compound & symmetry & case & functional & remark & result & experiment \\
\hline
CaAsP2 & P-1, triclinic & - & PBEsol & doubtful: it relaxed to a cell whose proportions differ from the given one's by over 8% & conduction-band effective mass 0.31 m_e & - \\
In3As2Sb & P31m & - & PET-OMat-S+D3(BJ) (machine-learned potential) & - & elastic stiffness coefficient c44 18.05 GPa; Poisson's ratio (Hill) 0.308; empirical-model Hv 3.330 GPa; aggregate compressional wave velocity V_P 3.783 km/s; speed of sound (shear waves, polycrystal) 1.992 km/s; elastic-constant Debye temperature T_D 211.8 K & - \\
MgTeMoO6 & P21212 & +2% biaxial strain in the (001) plane & rev-vdW-DF2 & - & strain energy per atom 6.143 meV per atom; average in-plane stress (tensile positive) 3.882 GPa & - \\
AuIn & P21/m & - & HSE06 & - & volume per atom 21.3 Å^3/atom & - \\
hafnium trisulphide & Cmcm, orthorhombic & - & LDA & - & hole effective mass (harmonic mean over directions) 0.866 m_e & - \\
Zr2VS4Te2 & Cm, monoclinic & - & HSE06+D3(BJ) & - & net spin moment 0.20 μB/atom & - \\
Al3NAs2 & Imm2, orthorhombic & - & WC & - & volume per atom 18.0 Å^3/atom & - \\
8H-zinc monosulfide & - & -2.4% equibiaxial strain in (11-20) & LDA & - & conduction-band effective mass 0.17 m_e & unstrained ZnS (phase not stated): electron mass 0.28 m_e (300 K) \\
BaLa2SnO6 & R-3 & - & SG4 & - & compression modulus 88 GPa & - \\
InHSe & P-1 & - & vdW-DF-C09 & - & volume per atom 24.7 Å^3/atom & - \\
Ga6P2AsSb3 & P3m1, trigonal & -1% equibiaxial strain in (0001) & PET-MAD-S 1.6 (machine-learned potential) & - & strain energy per atom 2.082 meV per atom; average in-plane stress (tensile positive) -1.357 GPa & - \\
NaCl-type mercury(II) selenide & - & at 3 GPa & r2SCAN & - & electronic density of states near the Fermi level (within about 0.2 eV) 0.482 states/eV per atom; avg. Fermi velocity v_F 6.475 10⁵ m/s & - \\
Ni8In & I4/mmm, tetragonal & AFM stacking of FM (001) layers & r2SCAN & - & volume per atom 11.4 Å^3/atom & - \\
Ag5F4I & I4/m & - & r2SCAN & - & computed band-gap energy 0.59 eV & - \\
Fe2ZrSn2 & I4/mmm, tetragonal & - & LDA & - & electronic density of states near the Fermi level (within about 0.2 eV) 0.710 states/eV per atom; spin polarization P close to the Fermi level -46.58 %; maximum local spin moment 2.618 Bohr magnetons & - \\
GeHfO3 & R3m, rhombohedral & - & r2SCAN0 & - & volume per atom 13.7 Å^3/atom & - \\